DFT results

A nearest-neighbor Hf_Al–C_O pair in α-Al2O3 (charge +1, C1 symmetry, local vibrational mode: the only one) was studied in r2SCAN meta-GGA (remark: its lab check passed, but had no case like this; may lie within the host's longitudinal optical band), where its ω_harm equals 917 cm^-1 and its harmonic frequency with ¹³C substituted for ¹²C at the defect C atom equals 896 cm^-1.